Simulation summary

Within SevenNet-l3i5 (machine-learned potential), a Vac_Ca⁰ center in CaLa₂SnO (calcium lanthanum tin oxide) [P4/mmm] (supercell size: 30 atoms, reference: pure elements) is found to have a defect formation energy of 0.4 eV.

A Vac_Al⁰ center in AuAlS₂ (gold aluminum sulfide) [P4₂/m] (supercell size: 32 atoms, reference: pure elements) was studied in HSE06 (remark: doubtful: it includes the strain energy of another functional's geometry), where its defect formation energy equals 6.3 eV.

A neutral V vacancy in V3P [Pm-3n] (32-atom cell, V-rich) was studied in r2SCAN-L (remark: doubtful: it includes the strain energy of another functional's geometry), where its defect formation energy equals 2.1 eV.

A Vac_Hf⁰ center in intermetallic ScHfCo₄ [F4̄3m] (supercell size: 24 atoms, reference: pure elements) was studied in OFR2 (remark: doubtful: it includes the strain energy of another functional's geometry), where its defect formation energy equals 1.9 eV.

Within r2SCAN, a neutral Mo vacancy (15-fold site) in Mo10Si5P [C2] (32-atom cell, from the pure elements) is found to have a defect formation energy of 1.5 eV.

Within HSE06, a Zn_Sb⁰ center in I₃SbZn₃ [Pm] (supercell size: 28 atoms, reference: pure elements) (remark: doubtful: it includes the strain energy of another functional's geometry) is found to have a defect formation energy of 2.7 eV.

A Vac_P⁰ center in FePSe [P2₁/c] (supercell size: 48 atoms, reference: pure elements) was studied in r2SCAN, where its defect formation energy equals -2.5 eV.

Within PBEsol, a Vac_Sr⁰ center in Sr₂OsO₆ (strontium osmium oxide) [P3̄] (supercell size: 27 atoms, reference: pure elements) is found to have a defect formation energy of 7.3 eV.

Within MACE-MPA-0 (machine-learned potential), a neutral Cr-on-Mn antisite in Mn2Cr3GaS8 [R-3m] (28-atom cell, from the pure elements) is found to have a defect formation energy of 0.4 eV.

A Vac_Pt⁰ center (site 2 of 2) in intermetallic Ru₅Pt₃ [Cmm2] (32-atom supercell, Ru-rich conditions) was studied in optB88-vdW (remark: doubtful: it includes the strain energy of another functional's geometry), where its defect formation energy equals 1.3 eV.

Within r2SCAN, an In_S⁰ center (4-fold site) in Co₄InS₈ (cobalt indium sulfide) [F4̄3m] (supercell size: 26 atoms, reference: pure elements) is found to have a defect formation energy of 1.6 eV.

A Vac_Ga⁰ center (site 3 of 3) in intermetallic YFe₆Ga₆ [Immm] (supercell size: 26 atoms, reference: pure elements) was studied in r2SCAN, where its defect formation energy equals 2.6 eV.

A Te_Cd⁰ center (site 3 of 5) in ordered CdS₀.₂Te₀.₈ [Cm] (supercell size: 30 atoms, reference: pure elements) was studied in PBEsol, where its defect formation energy equals 2.2 eV.

Within r2SCAN, a Vac_O⁰ center (site 4 of 5) in LiMnO₅P [P1̄] (supercell size: 32 atoms, reference: pure elements) is found to have a defect formation energy of 2.8 eV.

A Tl_Si⁰ center in MnSe₄SiTl₂ [I4̄2m] (supercell size: 32 atoms, reference: pure elements) was studied in MACE-MPA-0 (machine-learned potential) (remark: not the ground state), where its defect formation energy equals 1.2 eV.

Within HSE06, a Vac_C⁰ center (site 3 of 5) in C₅NbSi₃W [P3m1] (supercell size: 40 atoms, reference: pure elements) (remark: doubtful: it includes the strain energy of another functional's geometry) is found to have a defect formation energy of 3.5 eV.

Within LDA, a Zr_Al⁰ center in intermetallic ZrRuAl [P31m] (supercell size: 27 atoms, reference: pure elements) (remark: doubtful: it includes the strain energy of another functional's geometry) is found to have a defect formation energy of 0.7 eV.

Within PBEsol, a neutral H interstitial in Sr2Ir3CuGa4 [P-4m2] (30-atom cell, from the pure elements) is found to have a defect formation energy of 0.0 eV.

Within SCAN, a neutral Zr vacancy in HfZrCGe [P-6m2] (32-atom cell, from the pure elements) (remark: doubtful: it includes the strain energy of another functional's geometry) is found to have a defect formation energy of 4.6 eV.

Within r2SCAN+SOC, a Vac_Mo⁰ center (site 5 of 7) in intermetallic Nb₃Mo₁₃ [Amm2] (32-atom supercell, Mo-rich conditions) (remark: doubtful: it includes the strain energy of another functional's geometry) is found to have a defect formation energy of 3.4 eV.

Within PBEsol, a Vac_P⁰ center in LiBaP (lithium barium phosphide) [P6̄m2] (supercell size: 54 atoms, reference: pure elements) is found to have a defect formation energy of 3.4 eV.

A neutral Au vacancy in Mg4Rh2AuCu [R-3m] (32-atom cell, from the pure elements) was studied in PET-OMat-S (machine-learned potential), where its defect formation energy equals 1.5 eV.

Within LDA, a Vac_Cu⁰ center in intermetallic Ni₂CuAl₃ [P2₁/m] (supercell size: 24 atoms, reference: pure elements) (remark: doubtful: it includes the strain energy of another functional's geometry) is found to have a defect formation energy of 0.4 eV.

Within HSE06, an Al_Au⁰ center (5-fold site) in intermetallic Ca₂Au₃Zn₄Al [P4̄m2] (supercell size: 30 atoms, reference: pure elements) (remark: doubtful: it includes the strain energy of another functional's geometry) is found to have a defect formation energy of 1.1 eV.